We ran LC-ωPBE-D3(BJ)/SMD//B3LYP-D4 on aqueous-phase HF attack cleaving the B–O linkage of a B(OH)2-OSi(OH)3 cluster representing borosilicate glass (4 extra explicit H2O, [etchant] = 1 M, associative alternative to the lowest pathway found) (remark: this method missed its lab check) and found that its Gibbs energy of activation at 25 °C taken as the largest increase from the reactants or any preceding minimum is 53.4 kJ mol⁻¹.
When Zn-O bond breaking in Zn(OH)(H2O)2-OIn(OH)2(H2O) by aqueous oxalic acid, (COOH)2, as a cluster model of an oxide of In, Ga, Zn or Sn (IGZO, ITO and the like) (with 3 extra explicit water molecules and 1 M etchant, route where the new group first attaches to the metal) is calculated with PBE0-D3(BJ)/SMD//B3LYP-D4 (remark: this method missed its lab check; the metal has fewer neighbors than in many solids, so may react far more easily than its film; the metal may hold too few waters; ωB97M-V's barriers on metals are below measured ones; forms with a further bridge, which can be much lower, were left out), the Gibbs energy of activation at 25 °C taken as the largest increase from the reactants or any preceding minimum is 33.4 kJ mol⁻¹ and the log10 k (Eyring, per bond, k in s⁻¹, 25 °C, 1 M etchant) is 6.9.